First-principles data

When B on Si's site next to a vacancy of N in Si2N2O (space group Cmc21) (charge 0, C1 symmetry) is calculated with DFT (r2SCAN), the bond length B-O (at the defect) is 1.382 Å and the net spin moment is 0 μB.

When the boron–vacancy complex (BBe–VBe) in wurtzite BeO (charge state +1, C1 symmetry) is calculated with RPBE at r2SCAN's lattice, the bond length B-O (the shortest at the defect) is 1.431 Å.

When interstitial B in α-quartz SiO2 (space group P3221) (charge -1, C1 symmetry) is calculated with RPBE at r2SCAN's lattice, the bond length B-O (at the defect) is 1.319 Å.